DFT results

Mn₄NaO₈ in I4/m by r2SCAN+U, harmonic -> r2SCAN+U frequency of the lowest zone-center optical mode (imaginary reported as negative) -75 cm⁻¹, max. phonon frequency at q = 0 (r2SCAN+U, without NAC) 627 cm⁻¹, wavenumber of the softest cell-doubling mode from r²SCAN+U (negative when imaginary) -21 cm⁻¹, lowest phonon frequency ω_min in r2SCAN+U (negative if imaginary, otherwise set to 0) -130 cm⁻¹, upper limit of the r²SCAN+U phonon spectrum 635 cm⁻¹
LuPb₂SbO₆ in Fm3̄m by r2SCAN -> computed bandgap energy 3.06 eV
Mn₄NBr₅ in P1 by r2SCAN+U+rVV10 -> theoretical density 4.22 g/cm³, decomposition energy ΔEd (compound minus competing phases) 119 meV per atom
Fe₂CuNaS₄ in Pc by r2SCAN -> magnetic energy difference ΔE = E_other − EFM (lowest-energy other order) -492 meV per magnetic atom
GeSi2O6 in Cm by r2SCAN -> formation energy -2.57 eV atom⁻¹
Fe₂BaO₂Se₂ in C2/m by r2SCAN -> maximum atomic magnetic moment μ_max 3.24 Bohr magnetons, magnetisation μ0M 0.00 T, magnetic energy difference ΔE = E_other − EFM (lowest-energy other order) -493 meV per magnetic atom
ScFeO₃ in R3̄ by r2SCAN+U -> computed direct band gap 2.49 eV
NbAuBa₂O₆ in I4/m by HSE06 -> computed bandgap energy 2.23 eV